Computed values

Calculations on Ta2V3Sn in P63/mmc with vdW-DF-cx yield a density of states N(E) averaged over approximately EF ± 0.4 eV of 1.101 states/eV per atom.

With r2SCAN meta-GGA, we obtain for a Pb-for-Na substitution (Pb_{Na}) (site 1 of 2) in monoclinic In1 Na2 O4 Rh1 in P2/m, monoclinic (substitution level 1/8) a lattice parameter a of 5.493 Å, a b-axis length of 3.234 Å, a c lattice constant of 5.693 Å, an average distance from the dopant site to its 6 nearest neighbors of 2.512 Å and a relative change in mean atomic volume of 3.404 %.

With HSE06 hybrid DFT, we obtain for tetragonal Sn in P4₃2₁2, tetragonal a calculated band gap Eg of 0.52 eV. When Sn (α (gray tin)) is measured, the band gap is 0.0 eV.

Calculations on Hf2Si in I4/mcm with N12 yield a density of states N(E) averaged over approximately EF ± 0.4 eV of 0.510 states/eV per atom.

With HSE06 hybrid DFT, we obtain for the (001) facet of orthorhombic Ag1 Bi1 Sn2 in Cmcm, orthorhombic (12.8 Å thick) (remark: doubtful) a density of states N(E) averaged over approximately EF ± 0.2 eV of 0.461 states/eV per atom.

Calculations on the (110) surface of Al2PSb in I-42d (4.1 Å film) with r2SCAN meta-GGA yield a VBM depth below vacuum of 5.79 eV.

With BLYP, we obtain for neutral interstitial O (Oᵢ) in trigonal F6 Fe1 Ga1 Rb1 in P312, trigonal (27-atom cell, μi = μi(pure element)) (remark: doubtful: it includes the strain energy of another functional's geometry) an E_f of -1.21 eV.

With HISS, we obtain for tetragonal Bi1 Hf2 Sb1 Ti2 in I4mm, tetragonal a density of states N(E) averaged over approximately EF ± 0.4 eV of 0.445 states/eV per atom.

With DFT (PBEsol), we obtain for triclinic Cl4 I2 Nb1 Rb1 in P1̄, triclinic (remark: doubtful) a me* of 1.60 m0.

Calculations on the (001) facet of orthorhombic As2 Ba1 Ir1 in Cmcm, orthorhombic (9.0 Å thick) with HSEsol yield a calculated band gap Eg of 0.00 eV.

Calculations on a (0001) film of VCo3 (about 14 Å thick, with Fe for the outermost Co) with DFT (PBEsol) (remark: doubtful) yield a net spin moment of 0.41 μB per atom.

With r2SCAN meta-GGA, we obtain for a neutral missing Al atom (v_{Al}) in rhombohedral Al1 In1 O2 in R3̄m, rhombohedral (supercell size: 28 atoms) an average outward displacement of the defect's nearest neighbors of 0.234 Å and a largest displacement magnitude among host-lattice atoms of 0.235 Å.

With r2SCAN+D3(BJ)-ATM, we obtain for a neutral S-on-Te antisite (S_{Te}) in a sheet of Ga2 S1 Te1 (32-atom cell, μi = μi(pure element)) an E_f of -0.85 eV.

Calculations on cubic Ni3 Rh1 in Pm3̄m, cubic with PET-OMat-S (machine-learned potential) yield a lowest q = 0 optical phonon frequency ν_opt (minus sign if imaginary) of 170.4 cm-1.

With r2SCAN meta-GGA, we obtain for a Ru-for-Si substitution (Ru_{Si}) in hexagonal Co3 Si1 in P6₃/mmc, hexagonal (substitution level 1/6) a lattice parameter a of 4.907 Å, a c lattice constant of 3.934 Å, an average distance from the dopant site to its 12 nearest neighbors of 2.455 Å and a relative change in mean atomic volume of 1.278 %.

With HISS, we obtain for the (010) facet of monoclinic Br1 H1 O1 Sr1 in C2/m, monoclinic (6.4 Å thick) an electron affinity (EA) of 1.37 eV.

Calculations on orthorhombic Bi2 O2 S1 in Pnnm, orthorhombic with r2SCAN meta-GGA yield a V/N of 18.1 Å³ per atom.

With PET-OMat-S (machine-learned potential), we obtain for the (101̄1) facet of rhombohedral Ni2 Pt1 Sn4 in R3̄m, rhombohedral (10.7 Å thick) a surface energy of 0.80 J m⁻².

With r2SCAN meta-GGA, we obtain for the (110) facet of cubic In2 Ir1 in Fm3̄m, cubic (6.7 Å thick) (remark: doubtful) a density of states N(E) averaged over approximately EF ± 0.2 eV of 0.474 states/eV per atom.

Calculations on triclinic S1 Sb4 Se3 Te4 in P1, triclinic with DFT (PBEsol) yield a ρ of 6.069 g/cc, an average nearest-neighbor distance of 2.647 Å, a lattice parameter a of 7.281 Å, a b-axis length of 7.588 Å, a c lattice constant of 7.820 Å and an average distance d_avg from Se to the 3 nearest atoms of 2.794 Å.

Calculations on a neutral missing Sn atom (v_{Sn}) (site 2 of 2) in orthorhombic Ge2 Si1 Sn1 in C222, orthorhombic (24-atom cell, μi = μi(pure element)) with DFT (PBEsol) (remark: doubtful: it relaxed to a cell whose proportions differ from the given one's by over 8%) yield an E_f of 2.43 eV.

Calculations on an Y-for-Ca substitution (Y_{Ca}) in monoclinic Ca1 O6 Sr2 Ta1 in P2₁/c, monoclinic (substitution level 1/4) with vdW-DF-cx (remark: doubtful: it includes the strain energy of another functional's geometry) yield a substitution energy E_sub of -3.83 eV.

With DFT (PBEsol), we obtain for the (101̄0) facet of trigonal Ag2 In2 Mg1 Sr1 in P3̄m1, trigonal (12.3 Å thick) a work function of 4.18 eV.

Calculations on a neutral missing Si atom (v_{Si}) in tetragonal Ge4 Si1 in I4₁/amd, tetragonal (Si-rich environment, 50 atoms per supercell) with WC (remark: doubtful: it includes the strain energy of another functional's geometry) yield an E_f of 2.41 eV.